| Crystal | Symmetry | Case | Theory | Remark | me* [m₀] | experiment |
|---|---|---|---|---|---|---|
| C24H14N2O2Se2 | P21/c | - | rVV10 | doubtful: two programs disagree under rVV10 | 3.67 | - |
| CrLi2Br4 | C2/m | under biaxial strain of +1.6% in the (010) plane, other dimensions fixed | DFT (r2SCAN) | - | 1.73 | - |
| C10H24P2O4 | C2/m | - | r²SCAN+D3(BJ) | - | 2.01 | - |
| SnTiBa2O6 | P4/mmm | [001]–[110] shear strain: +5.4% | GLLB-SC | - | 0.45 | - |
| Ca3Sc3Sn2TaO14 | P321 | at 3 GPa | DFT (r2SCAN) | - | 0.58 | - |
| C7H8N4Te | P21 | (010) biaxial strain, ε = -1% | rVV10 | doubtful | 4.28 | - |
| ZrHfO6 | Pm | - | LAK | doubtful | 0.98 | - |
| O3-sodium cobalt oxide | R-3m | +1% [1-100] uniaxial strain | WC | doubtful | 1.09 | - |
| C9H8BrNO | P-1 | - | TASK | - | 3.12 | - |
| Pb3Mg2S3Se2 | Imm2 | (001) biaxial strain, ε = +1% | DFT-PBEsol | - | 0.24 | - |
| LaPS | Pnma | +3% axial strain along [100] at fixed cross-section | DFT-PBEsol | doubtful: the gap is so narrow that the bands may be inverted | 0.33 | - |
| Zn3Mg2S2Se3 | Imm2 | under biaxial strain of +2% in the (010) plane, other dimensions fixed | hybrid DFT (HSE06) | - | 0.18 | - |
| Ba2PbO2S2 | P21/m | - | DFT-PBEsol | doubtful | 0.41 | - |
| C16H14IN3S2 | P1 | pressurized to 4.5 GPa | rVV10 | doubtful: the cell isn't fully relaxed | 2.44 | - |
| W3Se3S2Te | Cm | +2.25% shear strain between [100] and [010] | r²SCAN+D3(BJ) | - | 0.62 | - |
| ZrCaK2Se4 | P2/m | - | DFT-PBEsol | - | 0.50 | - |
| KCNS | Pbcm | +3% [100] uniaxial strain | DFT (LDA) | - | 0.81 | - |
| Al2Mg3SiO8 | Cm | - | DFT (r2SCAN) | - | 0.38 | - |
| CdTeO4 (cadmium tellurate) | Pmn21 | - | DFT-PBEsol | - | 0.25 | - |
| BiIrS | P213 | -1.2% [001] uniaxial strain | r²SCAN+D3(BJ)+SOC | - | 0.38 | - |
| TcRb3O4 | I-42m | -2% [100] uniaxial strain | mBJ | - | 3.16 | - |
| C10H6Ga2F4N4 | C2/m | +1.5% uniaxial strain along [001] | HSE06+D3(BJ) | - | 2.80 | - |
| Sn2CdMgO6 | R3 | - | DFT-PBEsol | - | 0.23 | - |
| Cd4SSe3 | Pmm2 | - | GLLB-SC | - | 0.11 | - |
| thortveitite-type magnesium diarsenate | - | +2% [010] uniaxial strain | DFT (LDA) | - | 0.40 | - |
| BiMgKBr6 | P312 | pressurized to 3 GPa | DFT (r2SCAN) | - | 0.73 | - |
| GaCuBe2Te4 | I-42m | - | MS2 | - | 0.33 | - |
| chalcopyrite zinc silicon diphosphide | - | (110) biaxial strain, ε = -0.8% | GLLB-SC | - | 0.37 | unstrained ZnSiP2 (I-42d): electron mass = 0.4 m_e (single crystal) |
| C5H5Cl3Ti | P21/m | pressurized to 0.5 GPa | HSE06+D3(BJ) | doubtful | 3.63 | - |
| BaPO3 | Fm-3m | - | DFT-PBEsol | - | 0.32 | - |
| NaHS (sodium bisulfide) | Pmc21 | - | PBEsol+D3(BJ) | - | 0.42 | - |
| TiPbP2O8 | C2/m | - | DFT (r2SCAN) | doubtful | 2.16 | - |